First-principles data

- In2SeS in Pm, sheet, 2 layers: PBE+D3(BJ) electron effective mass m* 0.18 m₀
- ZrSe₂ (zirconium diselenide) in P6₃/mmc, hexagonal, freestanding sheet, thickness of 2 layers: PBE+D3(BJ) energy of cleavage 0.44 J/m2
- (001)-oriented B1 niobium(IV) carbide surface, slab thickness = 6.7 Å: PBEsol average nearest-neighbor distance 2.153 Å, slab thickness between the outermost nuclei 4.578 Å, smallest interatomic separation 2.076 Å
- SnSi3C4 in P3m1, (11-20) surface, 4.8 Å film: PBEsol vacuum work function 5.03 eV
- HInO2 in Pmn21, (100) surface, 11.7 Å film: LDA ionization energy 6.70 eV
- rock-salt ZrN in Fm-3m, (001) surface, 6.8 Å film: PET-OMat-S (machine-learned potential) surface formation energy 1.15 J/m2
- AlGa₂P₃ in P1̄, triclinic, neutral vacant P site (VP) (next to 3 Ga and 1 P), 24-atom cell, μi = μi(pure element): r2SCAN (remark: doubtful: it includes the strain energy of another functional's geometry) defect formation energy 2.75 eV
- MoW₂NbS₈ in Pmm2, orthorhombic: r²SCAN+D3(BJ) a-axis length 3.212 Å, b 12.23 Å, unit-cell parameter c 5.572 Å